Computed values

According to PBEsol, a (10-10) slab of hexagonal VAlC2 (P63mc) (8.5 Å thick film) has a conduction band minimum below the vacuum level of 5.12 eV.

At the MACE-MPA-0 (machine-learned potential) level, trigonal Al6As5Sb (P3m1) shows a heat of formation of -0.42 eV atom⁻¹.

At the PBEsol level, a (010) slab of monoclinic GaInSc2N4 (P21/m) (4.7 Å thick film) shows an ionization potential of 4.25 eV.

At the mBJ level, a neutral magnesium monovacancy (VMg) in rhombohedral magnesium cyanamide (MgCN2) (R-3m) (supercell size: 32 atoms) shows a net spin magnetic moment per cell of 2 μ_B and a largest atomic spin magnetic moment of 0.203 μ_B.

At the r2SCAN level, the (001) surface of beta-Ag2Te (P21/c) (15.2 Å film) shows a conduction band minimum below the vacuum level of 4.13 eV.

According to optB88-vdW, a sheet of Bi2BrCl5 (remark: doubtful) has an ionization potential of 7.90 eV.

At the optB88-vdW level, orthorhombic SnAgAu2 (Cmcm) shows a DOS within ~0.2 eV of EF of 0.296 states/eV per atom.

At the r2SCAN level, the (001) surface of MnGe (P213) (4.8 Å film) shows a DOS within ~0.2 eV of EF of 0.528 states/eV per atom, a degree of spin polarisation around EF of -26.98 % and a largest atomic spin magnetic moment of 3.474 μ_B.

According to PBEsol, N substituting for Si in Sn3Ge2Si (P3m1) (1 in 4) (remark: doubtful: it includes the strain energy of another functional's geometry) has a substitutional energy of 1.01 eV.

According to PBE, a sheet of BN (P-6m2) (4 layers) (remark: doubtful) has a conduction band minimum below the vacuum level of 1.50 eV. When BN (cubic, F-43m) is measured, the electron affinity is -0.3 eV.

According to AM05, a neutral hydrogen monovacancy (VH) (site 2 of 2) in monoclinic Ga4SrCsH4 (P2/m) (supercell size: 40 atoms) has a DOS within ~0.4 eV of EF of 0.169 states/eV per atom.

At the r²SCAN+rVV10 level, NbW3Se8 (Pmm2) shows a DOS within ~0.4 eV of EF of 0.265 states/eV per atom.

At the LAK level, a (010) slab of monoclinic AlB3N3P (Cm) (7.0 Å thick film) shows an ionization potential of 5.21 eV.

According to PBEsol, a vanadium-for-molybdenum substitution in tetragonal MoWO6 (P4cc) (1/4 substitution) (remark: doubtful) has a c of 7.928 Å.

According to PBE+D3(BJ), a sheet of MoReS4 (Pmma) (1 layer) has a vacuum work function of 4.48 eV.

At the LDA level, a sheet of Mo2Ti2TeSe7 (remark: doubtful) shows a conduction band minimum below the vacuum level of 5.58 eV.